wurtzite AlN, technetium substituting for aluminum, charge -2, spin 2, about Cs symmetry, nucleus: Al with 4 N at 1.81 to 1.92 Å, 3.27 Å from the atom with the most spin, mean of 2 alike
functional: r2SCAN on HSE06 geometries
²⁷Al C<sub>Q</sub>: -6.65 MHz
spin density integrated over the atom's Voronoi cell: 0.021 electrons